HSE06 hybrid DFT run on hexagonal AlSe (P-6m2, #187) finished: electronic permittivity = 5.89, refractive index = 2.43, birefringence = 0.314, reflectance below the gap = 0.173, electronic polarisability = 7.39 Å³ per formula unit